Computed values

Compound; Case; Theory; Remark; Result
Ru(0001)-p(2×2)-O (θ = 1/4, hcp sites); "C atom (bonded to 3 H and Si; C-Si 1.87 Å; one of 3 alike) of intact adsorbed SiMe4, coverage 0.99 per nm²"; PBEsol ΔSCF on r2SCAN+rVV10 geometries; "not checked against measurements; the hole is probably overscreened in this small cell"; core-level C 1s binding-energy shift (relative to C bonded to 3 H and Si in gaseous SiMe4, after adding the adsorbate-free surface's work function) -0.70 eV
amorphous SiO₂ with a surface Si-CH₃ density of 4.1 nm⁻²; "C atom (in a molecule with no bond to the surface; bonded to 3 C) of intact adsorbed benzaldehyde, coverage 0.69 per nm²"; HSE06 ΔSCF on r2SCAN+rVV10 geometries; "not checked against measurements; one small patch, and a learned potential made the glass; at best metastable, as a reacted form is lower"; core-level C 1s binding-energy shift (relative to C bonded to 3 C in gaseous benzaldehyde) -1.09 eV
bare (110)-oriented molybdenum surface; "C atom (in C4H10AlO; bonded to 3 H and Al) of reacted AlMe2(OiPr) (split into C4H10AlO (on Mo) and CH3 (on Mo)), coverage 0.89 per nm²"; PBEsol ΔSCF on r2SCAN+rVV10 geometries; "not checked against measurements; other products may be lower; the hole is probably overscreened in this small cell; a charge-transfer final state, so the main line may lie higher"; binding-energy shift of the C 1s photoelectron peak, vacuum-referenced by adding the adsorbate-free surface's work function, relative to C attached to 3 H and one Al in gas-phase Me2AlOiPr -1.13 eV
hydroxylated monoclinic HfO₂ (1̄11) facet with 2.3 terminal OH and 2.3 μ-OH groups per nm²; "C atom (bonded to 3 H and C; one of 4 alike) of intact adsorbed Hf(NEtMe)4, coverage 0.76 per nm²"; PBEsol ΔSCF on r2SCAN+rVV10 geometries; not checked against measurements; C 1s binding energy shift relative to C bonded to 3 H and one C in gas-phase Hf(NEtMe)4 -0.51 eV
Ir(111) surface with a 1/4 ML (2×2) oxygen overlayer in fcc hollow sites; "C atom (bonded to 3 H and C; one of 2 alike) of intact adsorbed acetylacetone (enol), coverage 0.98 per nm²"; RPBE ΔSCF on r2SCAN+rVV10 geometries; "not checked against measurements; a bond of the surface opens"; core-level C 1s binding-energy shift (relative to C bonded to 3 H and C in gaseous Hacac, 1.49 Å from its heavy neighbour, after adding the adsorbate-free surface's work function) -1.40 eV
bare (111)-oriented rhodium surface; C atom (bonded to H and 2 C, and to Rh of the surface) of intact adsorbed hexafluoroacetylacetone (enol), coverage 1.01 per nm²; PBEsol ΔSCF on r2SCAN+rVV10 geometries; not checked against measurements; core-level C 1s binding-energy shift (relative to C bonded to H and 2 C in gaseous Hhfac, after adding the adsorbate-free surface's work function) -2.06 eV
bare α-Al2O3(0001); "C atom (in C6H16NSi; bonded to 3 H and C; one of 4 alike) of reacted SiH3(NiPr2) (split into C6H16NSi (on Al and O) and H (on Al)), coverage 0.73 per nm²"; r2SCAN ΔSCF on r2SCAN+rVV10 geometries; "not checked against measurements; other products may be lower"; "C 1s core-level shift (CLS) from the line of C with bonds to 3 H and to C in gas-phase SiH₃(NiPr₂) -0.34 eV; initial-state C 1s binding energy shift with respect to C bound to 3 H and another C in gaseous SiH₃(NiPr₂) 0.55 eV; core-hole screening contribution to the C 1s binding energy shift with respect to C bound to 3 H and another C in gaseous SiH₃(NiPr₂) -0.89 eV"
OH/H-terminated Si(100)-(2×1) (one of each per dimer, all OH on the same side of the dimer row); "C atom (in C11H24N3Zr; bonded to 3 H and N; C-N 1.45 Å; one of 2 alike) of reacted ZrCp(NMe2)3 (turned into C11H24N3Zr (with H from the slab, on O)), coverage 0.85 per nm²"; PBEsol ΔSCF on r2SCAN+rVV10 geometries; "not checked against measurements; other products may be lower"; XPS chemical shift of C 1s relative to carbon bonded to 3 H and N in gaseous cyclopentadienyl tris(dimethylamino)zirconium -1.70 eV
bare RuAl(110); C atom (bonded to 3 F and C) of intact adsorbed CF3COOH, coverage 1.00 per nm²; RPBE ΔSCF on r2SCAN+rVV10 geometries; not checked against measurements; EB(C 1s) + Φ(adsorbate-free surface) − EB(C 1s, C bonded to 3 F and C in CF₃COOH gas) -2.66 eV
amorphous InGaZnO₄ with 6.9 OH groups/nm²; "C atom (bonded to H, 2 C and Zr; one of 5 alike) of intact adsorbed ZrCp(NMe2)3, coverage 0.86 per nm²"; HSE06 ΔSCF on r2SCAN+rVV10 geometries; "not checked against measurements; one small patch, and a learned potential made the glass; the surface is metastable, as it has a lower form; at best metastable, as a reacted form is lower"; core-level C 1s binding-energy shift (relative to C bonded to H, 2 C and Zr in gaseous ZrCp(NMe2)3) 0.26 eV
β-Si₃N₄(0001) slab terminated by 6.0 NH₂ and 6.0 NH per square nanometer of surface; "C atom (in C8H8O2Ru; bonded to H, 2 C and Ru; C-C 1.42 to 1.43 Å, C-Ru 2.16 Å; one of 2 alike) of the adsorbed product of the step Ru(chd)(CO)3 → Ru(chd)(CO)2* + CO (chd = 1,3-cyclohexadiene), coverage 0.67 per nm²"; r2SCAN ΔSCF on r2SCAN+rVV10 geometries; "not checked against measurements; the product may have lower forms"; "core-level C 1s binding-energy shift (relative to C bonded to H, 2 C and Ru in gaseous Ru(chd)(CO)3, 1.43, 1.51 and 2.22 Å from its heavy neighbours) -1.20 eV; initial-state part of the C 1s shift (relative to C bonded to H, 2 C and Ru in gaseous Ru(chd)(CO)3, 1.43, 1.51 and 2.22 Å from its heavy neighbours) -0.69 eV; final-state (screening) part of the C 1s shift (relative to C bonded to H, 2 C and Ru in gaseous Ru(chd)(CO)3, 1.43, 1.51 and 2.22 Å from its heavy neighbours) -0.51 eV"
clean (001)-oriented C54 TiSi₂ surface; "C atom (bonded to 2 H and C, and to Si and Ti of the surface; one of 2 alike) of intact adsorbed C2H4, coverage 0.64 per nm²"; r2SCAN ΔSCF on r2SCAN+rVV10 geometries; "not checked against measurements; the thin slab distorts; the surface is metastable, as it has a lower form"; "EB(C 1s) + Φ(adsorbate-free surface) − EB(C 1s, C bonded to 2 H and C in C₂H₄ gas) -2.63 eV; initial-state part of the C 1s XPS chemical shift relative to carbon with 2 H and one C as bonded neighbors in C₂H₄ vapor (work function of the surface before adsorption added) 0.58 eV; screening contribution to the C 1s binding energy shift with respect to C bound to 2 H and C in gaseous C₂H₄ (adsorbate-free surface work function added) -3.21 eV"